Simulation summary

Task: estimate the MS-B86bl result for Ba2PtPdSi4 (Amm2).
Answer: theoretical electronic band gap 0.00 eV